First-principles data

We ran HSE06 on the Sn$_\text{Sb}$ defect in Y$_8$Sb$_3$Te$_4$S in R$\bar{3}$m, rhombohedral (on 1 of 6 sublattice sites) and found that its density of states within about 0.4 eV of the Fermi level is 0.359 states/eV per atom.

When Ge4Sn4SeSTe6 in I4mm is calculated with r2SCAN, the volume is 28.6 Å³ per atom.

We ran r2SCAN+rVV10 on the (110) surface plane of TiIr$_2$In in P4/mmm, tetragonal (slab thickness = 8.4 Å) and found that its density of states within about 0.2 eV of the Fermi level is 0.625 states/eV per atom.

When the neutral Va$_\text{Cr}$ defect (site 1 of 2) in Nb$_5$Cr$_4$Al in P4/mmm, tetragonal (40-site supercell) is calculated with PBEsol, the density of states within about 0.4 eV of the Fermi level is 0.956 states/eV per atom.

When the neutral Va$_\text{La}$ defect (site 4 of 4) in La$_9$ScSn$_2$ in P4/mmm, tetragonal (24-site supercell) is calculated with r2SCAN, the density of states within about 0.4 eV of the Fermi level is 1.251 states/eV per atom.

We ran PBEsol on the S$_\text{Br}$ defect in EuBrI in Pnma, orthorhombic (on 1 of 8 sublattice sites) and found that its net spin moment of the cell is 55 μB and its largest spin moment on one atom is 6.843 μB.

We ran HSE06 on a neutral Sn vacancy in YRh2Sn in P4/mmm (32-atom cell, from the pure elements) (remark: doubtful: it includes the strain energy of another functional's geometry) and found that its formation energy is 1.40 eV.

We ran HSEsol on the (110) surface plane of thorium monoselenide in Pm$\bar{3}$m, cubic (slab thickness = 15.3 Å) and found that its density of states within about 0.2 eV of the Fermi level is 0.690 states/eV per atom.

When pentamagnesium digallide in C2/c, monoclinic is calculated with PBEsol, the lattice constant a is 9.153 Å, the lattice constant b is 13.57 Å, the lattice constant c is 5.964 Å, the density is 3.077 g/cm³, the mean distance to the nearest neighbour is 2.793 Å and the β of the conventional cell is 130.5 °.

When a freestanding sheet of Sn$_2$S$_3$Te is calculated with N12, the ionization energy is 5.77 eV.

When the (100) surface of Rb2N3I in P4/mbm (12.4 Å film) is calculated with HSE06, the surface energy is 0.14 J/m².

When the (110) surface of La5Ag3 in P4/mmm (8.0 Å film) is calculated with r2SCAN, the work function is 2.80 eV.